- H-free amorphous silicon oxycarbide with 9 at.% C (Si<sub>42</sub>C<sub>10</sub>O<sub>64</sub> model), reaction Si-C + HCl → Si-Cl + H-C of one molecule with one Si-C bond, r(Si–C) = 1.88 Å, one bond selected for low E<sub>TS</sub>, attacked Si CN = 2 (O) + 2 (C), leaving C CN = 4 (Si), θ(Si–C–Si) = 87°/109°/139° to this bond: rev-vdW-DF2 on r2SCAN+rVV10 geometries (remark: the same calculation in r2SCAN+rVV10 missed its lab check on reaction energies; the glass is a bond-switching model) Δ<sub>r</sub>E relative to the infinitely separated molecule and glass, negative if exoergic 0.78 eV
- reaction Al(dmap)(CH3)* → Al(CH3)* + dmap* on Al/Cu-terminated η2-CuAl(001) (axes b < c < a), dmap: 1-dimethylamino-2-propoxide: r2SCAN+rVV10//rev-vdW-DF2 (remark: this method puts whole depositions too far uphill) ΔE<sub>r</sub> (each adsorbed species calculated separately) 0.59 eV
- reaction Co(EtCp)2* + O* → Co(cyclo[C(CHCH3)CHCHCHCH])(EtCp)* + OH* on Co(0001): optB88-vdW//rev-vdW-DF2 (remark: this method puts whole depositions too far uphill; an adsorbate's ring lies on the surface, and has nearly left its metal) ΔE<sub>r</sub> (each adsorbed species calculated separately) -0.38 eV
- the reaction Ti(N(CH3)2)3(Cp)* → Ti(N(CH3)2)3* + (Cp)* on Si/Ti-terminated C54-TiSi2(131) (axes a < b < c): RPBE//rev-vdW-DF2 (remark: this method puts whole depositions too far uphill; an adsorbate's ring lies on the surface, and has nearly left its metal) ΔE<sub>r</sub> (each adsorbed species calculated separately) -2.58 eV
- decomposition of surface-bound SiCl<sub>2</sub>I<sub>2</sub> to surface-bound SiClI<sub>2</sub> and Cl on Si-terminated ZrSi<sub>2</sub>(021) (c < a < b): r2SCAN+rVV10//rev-vdW-DF2 (remark: not checked against measurements) ΔE<sub>r</sub> (each adsorbed species calculated separately) -1.80 eV
- Al(CH<sub>3</sub>)<sub>2</sub>Cl<sub>2</sub> + TiCl<sub>3</sub> → Ti(CH<sub>3</sub>)Cl<sub>3</sub> + Al(CH<sub>3</sub>)Cl<sub>2</sub> reaction with all species adsorbed on Al-terminated Al<sub>3</sub>Ti(110): RPBE//rev-vdW-DF2 (remark: this method puts whole depositions too far uphill) ΔE<sub>r</sub> (each adsorbed species calculated separately) -0.29 eV
- amorphous Zn2SiO4, reaction Zn-O + H2 → Zn-H + H-O of one molecule with one Zn-O bond, at one 2.01 Å bond picked for a low product, with the attacked Zn bonded to 5 O, and the leaving O to 1 Si and 2 Zn at angles of 95° and 140° to the bond: PBE0-D3(BJ) on r2SCAN+rVV10 geometries (remark: the same calculation in r2SCAN+rVV10 missed its lab check on reaction energies; a learned potential made the glass; other bonds change too; the search is unsure in glasses with a metal; reducing the cations instead may be far more favourable) Δ<sub>r</sub>E relative to the infinitely separated molecule and glass, negative if exoergic -0.66 eV
- NH<sub>2</sub>/NH-terminated a-Si<sub>3</sub>N<sub>4</sub> (4.3 NH<sub>2</sub> nm⁻², 4.3 NH nm⁻²), etch step (*N)2(*NH)SiF + HF(g) + HF(g) → (*N)(*NH)SiF2 + *NH + HF(g) (HF breaking the Si-N back bond (to *N), with a second HF as the proton's relay), Si center, neighbors before reaction F (1.61 Å), N (1.70 Å), N (1.78 Å) and N (1.82 Å), scission of the 1.78 Å bond, 1.16 nm² cell: r2SCAN+rVV10 (remark: not checked against measurements; its edge-sharing tetrahedra may be unusually reactive; one patch of a glass that a learned potential made; one site of one small amorphous model; the surface is metastable, as it has a lower form) energy of reaction for infinitely separated reactants and products -1.39 eV, reaction energy from separated reactants to adsorbed products -1.96 eV
- the reaction AlH(Cp)* → AlH* + (Cp)* on Al/Ru-terminated RuAl(110): rev-vdW-DF2 (remark: this method puts whole depositions too far uphill; an adsorbate's ring lies on the surface, and has nearly left its metal) ΔE<sub>r</sub> (each adsorbed species calculated separately) -0.06 eV
- SiO<sub>2</sub> (amorphous, Si:OH = 6:1, model formula Si<sub>36</sub>O<sub>75</sub>H<sub>6</sub>), reaction Si-O + CH3OH → Si-OCH3 + H-O of one molecule with one Si-O bond, typical-bond average, N = 3: r2SCAN on r2SCAN+rVV10 geometries (remark: the same calculation in r2SCAN+rVV10 missed its lab check on reaction energies; the glass is a bond-switching model; at some sites it includes a lasting rearrangement of the glass) Δ<sub>r</sub>E relative to the infinitely separated molecule and glass, negative if exoergic 1.03 eV
- Si<sub>2</sub>H<sub>6</sub>(ad) → SiH<sub>3</sub>SiH<sub>2</sub>(ad) + H(ad) on Ni/Si-terminated NiSi(111) precovered with CO at 8.6 × 10¹⁴ cm⁻², periodic surface cell of 1.16 square nanometres: RPBE//rev-vdW-DF2 (remark: not checked against measurements; the surface itself rearranges; the layer rearranges into a higher form than its reference, and a lower one may exist) ΔE<sub>r</sub> (each adsorbed species calculated separately) 0.28 eV
- the reaction CH3OH* → CH3* + OH* on Ir(111) precovered with 3.9 CO per nm², 1.03 nm² cell: RPBE//rev-vdW-DF2 (remark: not checked against measurements) ΔE<sub>r</sub> (each adsorbed species calculated separately) 0.29 eV
- amorphous SiO<sub>2</sub> with a surface OH concentration of 4.1 per nm², reaction O-H* + O-V(NMe2)3* → (O)2V(NMe2)2* + HNMe2 (later ligand exchange; following O-H* + V(NMe2)4 → O-V(NMe2)3* + HNMe2; the grafted V is bonded to one O of the surface), 1.45 nm² simulation cell: rev-vdW-DF2//r2SCAN+rVV10 (remark: not checked against measurements; one patch of a glass that a learned potential made) E<sub>rxn</sub> to fully separated products 0.67 eV, ΔE<sub>rxn</sub> (separated products, best site found) 0.43 eV, reaction energy with products still adsorbed 0.04 eV, E<sub>des</sub> (product) 0.63 eV
- vitreous Al<sub>3</sub>O<sub>3</sub>N, reaction Al-N + HCl → Al-Cl + H-N of one molecule with one Al-N bond, single typical site, bond length 1.89 Å, target Al coordination: 2 O and 2 N, leaving N coordination: 4 Al, angles to the bond at N: 95°, 105°, 127°: PBE0-D3(BJ) on r2SCAN+rVV10 geometries (remark: the same calculation in r2SCAN+rVV10 missed its lab check on reaction energies; a learned potential made the glass; other bonds change too; the search is unsure in glasses with a metal; the molecule falls apart with no barrier) Δ<sub>r</sub>E relative to the infinitely separated molecule and glass, negative if exoergic 1.60 eV
- surface reaction HCOOH_ads → COOH_ads + H_ads on Mo(110) with 2.9 × 10¹⁴ cm⁻² of preadsorbed (CH<sub>3</sub>)<sub>3</sub>CN, periodic surface cell of 1.75 square nanometres: r2SCAN+rVV10//rev-vdW-DF2 (remark: not checked against measurements) ΔE<sub>r</sub> (each adsorbed species calculated separately) -0.79 eV
- Ta(CH<sub>3</sub>)<sub>3</sub>(NH)Cl<sub>2</sub>* + H* → Ta(CH<sub>3</sub>)<sub>2</sub>(NH)Cl<sub>2</sub>* + CH<sub>4</sub>* on the N-terminated ε-TaN(10-11) surface: optB88-vdW//rev-vdW-DF2 (remark: this method puts whole depositions too far uphill) ΔE<sub>r</sub> (each adsorbed species calculated separately) -0.93 eV
- formation of 2 NH<sub>2</sub>* from N<sub>2</sub>H<sub>4</sub>* on Rh(211) at a precoverage of 9.4 NH nm⁻², periodic surface cell of 1.07 square nanometres: r2SCAN+rVV10//rev-vdW-DF2 (remark: not checked against measurements; the slab's lower magnetic state isn't used) ΔE<sub>r</sub> (each adsorbed species calculated separately) -1.65 eV
- vitreous In<sub>2</sub>O<sub>3</sub>, reaction In-O + NH3 → In-NH2 + H-O of one molecule with one In-O bond, at one representative 2.16 Å In–O bond, attacked In coordinated by 6 O, leaving O by 4 In at 100°, 110° and 127° to that bond: r2SCAN+rVV10 (remark: this method missed its lab check on reaction energies; a learned potential made the glass; other bonds change too; the search is unsure in glasses with a metal) Δ<sub>r</sub>E relative to the infinitely separated molecule and glass, negative if exoergic 1.91 eV
- amorphous hydrogenated silicon carbide (a-SiC:H) containing 42 at.% hydrogen (Si<sub>40</sub>C<sub>44</sub>H<sub>60</sub> model), reaction Si-Si + CH3OH → Si-OCH3 + H-Si of one molecule with one Si-Si bond, cleaving one typical 2.47 Å bond, attacked Si center with 3 C and 1 Si ligands, leaving Si with 3 C and 1 Si, angles to the bond at the leaving atom 94°, 119° and 126°: PBE0-D3(BJ) on r2SCAN+rVV10 geometries (remark: the same calculation in r2SCAN+rVV10 missed its lab check on reaction energies; the glass is a bond-switching model) Δ<sub>r</sub>E relative to the infinitely separated molecule and glass, negative if exoergic 0.60 eV
- decomposition of surface-bound SiH<sub>2</sub>I<sub>2</sub> to surface-bound SiHI<sub>2</sub> and H on Si-terminated PtSi(011) (b < a < c) bearing an F precoverage of 5.1 per nm², periodic surface cell of 1.58 square nanometres: r2SCAN+rVV10//rev-vdW-DF2 (remark: not checked against measurements; it may split as it lands) ΔE<sub>r</sub> (each adsorbed species calculated separately) -0.12 eV
- adsorbed NH<sub>3</sub> + adsorbed Br → adsorbed NH<sub>2</sub> + adsorbed HBr on Si-terminated Mo<sub>5</sub>Si<sub>3</sub>(110): rev-vdW-DF2 (remark: not checked against measurements) ΔE<sub>r</sub> (each adsorbed species calculated separately) 1.16 eV
- reaction Ni(cyclo[C(CHCH3)CHCHCHCH])(EtCp)* → Ni(EtCp)* + cyclo[C(CHCH3)CHCHCHCH]* on Al-terminated NiAl(100): rev-vdW-DF2 (remark: this method puts whole depositions too far uphill; a bond is so stretched that an adsorbate may be little more than its pieces) ΔE<sub>r</sub> (each adsorbed species calculated separately) -0.78 eV
- surface reaction COH_ads → OH_ads + C<sub>ads</sub> at the Al-terminated (10-11) surface of Ni<sub>2</sub>Al<sub>3</sub>: rev-vdW-DF2 (remark: not checked against measurements) ΔE<sub>r</sub> (each adsorbed species calculated separately) -2.29 eV
- reaction SiHCl<sub>3</sub>* → SiHCl<sub>2</sub>* + Cl* on Si-terminated NiSi<sub>2</sub>(111) precovered with 1.7 PF<sub>3</sub> per nm², periodic surface cell of 1.15 square nanometres: r2SCAN+rVV10//rev-vdW-DF2 (remark: not checked against measurements; an adsorbed state may be short-lived) ΔE<sub>r</sub> (each adsorbed species calculated separately) -1.20 eV